First-principles data

We ran DFT-LDA on Pb$_{2}$CaI$_{6}$ (P3m1) and found that its calculated band-gap energy is 2.23 eV.